DFT (r2SCAN) predicts that interstitial Ge (Ge_i) diffusion in cubic gallium(III) phosphide (path: the lowest for long-range travel, charge 0) (remark: a rival form or path lies close; not checked against measurements) has a migration energy Em at ΔV/V0 = -1.5% (hydrostatic) of 0.917 eV, a migration energy Em at ΔV/V0 = +1.5% (hydrostatic) of 0.910 eV, a migration energy at -2% biaxial strain in the (001) plane for the most favorable orientation of 1.086 eV, a migration energy at +2% biaxial strain in the (001) plane for the most favorable orientation of 0.989 eV, a migration energy at -1% strain under uniaxial stress along [110], most favorable orientation of 0.947 eV and a migration energy at +1% strain under uniaxial stress along [110], most favorable orientation of 0.909 eV.
DFT (PBEsol) predicts that V_Nb-mediated Cr_Nb diffusion in cubic Nb (niobium metal) (Im-3m) (path: the lowest for long-range travel) (remark: this method makes the host too soft in shear; an unconfirmed saddle; this method missed its lab check) has a migration energy Em at ΔV/V0 = -1.5% (hydrostatic) of 1.324 eV, a migration energy Em at ΔV/V0 = +1.5% (hydrostatic) of 1.225 eV, a migration energy at -2% biaxial strain in the (110) plane for the most favorable orientation of 1.237 eV, a migration energy at +2% biaxial strain in the (110) plane for the most favorable orientation of 1.217 eV, a migration energy at -1% strain under uniaxial stress along [100], most favorable orientation of 1.281 eV and a migration energy at +1% strain under uniaxial stress along [100], most favorable orientation of 1.266 eV.